Calculated properties

r²SCAN-D4//ωB97X-D3(BJ) gives the gas-phase dissociative electron attachment e⁻ + SnMe3(OiPr) → SnMe3⁻ + OiPr (remark: not checked against measurements) a 0 K thermochemical limit for the reaction of 1.83 eV.